Formula & Method & Remark & Activation barrier from the adsorbed reactant [eV] & Energy of the transition state relative to the gas-phase reactant [eV] \\
\hline
CH3CH2OH* → CH2CH2OH* + H* on Pt(111) & r²SCAN+rVV10//rev-vdW-DF2 & the same calculation in rev-vdW-DF2 missed its lab check & 0.68 & -0.19 \\